Simulation summary

1. Co$_3$RhFe$_4$ in No. 123: LDA total magnetic moment per atom 2.1 Bohr magnetons per atom
2. VZrHfN$_3$ in No. 44: SevenNet-l3i5 (machine-learned potential) formation enthalpy -1.5 eV atom⁻¹
3. SnSi3Ge4 in P-4m2, +0.8% uniaxial strain along [001]: PBE average transverse strain -0.213 %
4. Sn$_4$Pb$_2$S$_3$Se$_3$ in No. 10, -0.8% biaxial strain in the (001) plane: PBEsol V/N 26 Å³/atom